| Formula | Case | Functional | Remark | Result |
|---|---|---|---|---|
| free-standing (100) slab of polar orthorhombic (Pca21) ZrO$_2$ with 6 cation layers | 2 Sc_Zr (top cation layer) + 1 V_O per 1×2 cell, cell area 51 Å², clean slab, polar axis ∥ [001] | one-shot HSE06 on r2SCAN+rVV10 orbitals and geometries | not checked against measurements; the doped film is only metastable | scandium dissolution energy (bixbyite Sc$_2$O$_3$ in, monoclinic ZrO$_2$ out) 0.054 eV per Sc |
| free-standing (110)-cut membrane of rutile-structured GeO$_2$ (P42/mnm) comprising 6 cationic layers | (2×1) surface supercell, unpassivated, 2 Sc_Ge + 1 V_O per 36 Å², dopants in the top cation layer | LDA on r2SCAN+rVV10 geometries | not checked against measurements | solution energy (taking up bixbyite Sc2O3 and giving off rutile GeO2) 0.287 eV per Sc; E$_{vac}$ offset change vs. undoped film (dopant-side face − far face) -0.87 eV |
| freestanding GaN thin film with (10$\bar{1}$0) orientation and 6 cation layers derived from the wurtzite structure (P63mc) | dopants in the middle layers: 1 Sc for Ga in a bare 2×1 cell of 33 Å² | LDA on r2SCAN+rVV10 geometries | not checked against measurements | solution energy (taking up rock-salt ScN and giving off wurtzite GaN) 1.115 eV per Sc; absolute difference in vacuum-level step between the doped and undoped films 0.07 eV |
| freestanding (001)-oriented monoclinic HfO$_2$ (P21/c) thin film with a thickness of 6 cation layers | 2×1 cell, bare, 2 Sc and 1 V_O per 53 Å² cell with Sc substituted for Hf, dopants in the middle layers | PBEsol on r2SCAN+rVV10 geometries | not checked against measurements | scandium dissolution energy (bixbyite Sc$_2$O$_3$ in, monoclinic HfO$_2$ out) 0.719 eV per Sc; absolute difference in vacuum-level step between the doped and undoped films 0.45 eV |